Computed values

| crystal | space group | case | theory | remark | result |
|---|---|---|---|---|---|
| Co4Ga3Sn | R-3m | neutral Co-on-Ga antisite (8-fold site), 32-atom cell, from the pure elements | r2SCAN | - | ΔEf 0.4 eV |
| U2PN2 | P-3m1 | (11-20) surface, 3.7 Å film | PBEsol | - | γ_surf 1.7 J m-2 |
| PdAl3 | Pnma, #62 | neutral V_Al center (site 1 of 2), 32-atom supercell, Pd-rich conditions | HSE06 | doubtful: it includes the strain energy of another functional's geometry | ΔEf 0.5 eV |
| NpRu2Si2 (100) | I4/mmm, #139 | 8.2 Å slab | PBEsol | - | average nearest-neighbor distance 2.473 angstrom; height difference between the highest and lowest nuclei in the film 6.279 angstrom; closest atom–atom distance 2.316 angstrom |